DFT results

compound & system & functional & mean screening shift of Pt 4f7/2 [eV] \\
\hline
L12 PtAu3 & element: Pt & r2SCAN & 0.48 \\
D019 Co3Pt & - & r2SCAN & 0.52 \\